{"compound": "adsorbate-free rutile-type TiO₂(110)", "system": "ordered monolayer of the carboxylic acid C7H6O2 (R-COOH → RCOO* + H*, R = phenyl, H* on a surface anion), surface density 3.49 molecules per nm², 2 in each cell", "method": "rev-vdW-DF2", "remark": "sensitive to the slab's thickness", "mean number of bonds to the surface [per molecule]": 1.5, "mean bond length from the molecule's O to the surface's Ti [Å]": 2.04}
{"compound": "bare (111)-oriented silver surface", "system": "ordered monolayer of the sulfonic acid C6H6O3S (R-SO3H → RSO3* + ½ H2, R = phenyl), surface density 4.63 molecules per nm², 2 in each cell", "method": "rev-vdW-DF2", "mean number of bonds to the surface [per molecule]": 3, "mean bond length from the molecule's O to the surface's Ag [Å]": 2.30}
{"compound": "bare (0001)-oriented cobalt surface", "system": "ordered monolayer of the sulfonic acid C6H6O3S (R-SO3H → RSO3* + ½ H2, R = phenyl), surface density 3.17 molecules per nm², 1 in each cell", "method": "rev-vdW-DF2", "mean number of bonds to the surface [per molecule]": 2, "mean bond length from the molecule's O to the surface's Co [Å]": 1.99}